With r2SCAN meta-GGA, we obtain for CrCuHfS4 (space group Cm) a field gradient Vzz (Cu) of -3.20 ×10²¹ V/m², a field gradient's asymmetry (Cu) of 0.00, a quadrupole coupling size (Cu) of 17.0 MHz, a highest NQR line (Cu) of 8.51 MHz, a field gradient Vzz (Cr) of -1.90 ×10²¹ V/m² and a field gradient's asymmetry (Cr) of 0.31.

With r2SCAN meta-GGA, we obtain for O2Rb2 (space group Immm) a field gradient Vzz (Rb) of 1.35 ×10²¹ V/m², a field gradient's asymmetry (Rb) of 0.64, a quadrupole coupling size (Rb) of 4.37 MHz, a highest NQR line (Rb) of 2.33 MHz, a field gradient Vzz (O) of 29.8 ×10²¹ V/m² and a field gradient's asymmetry (O) of 0.06.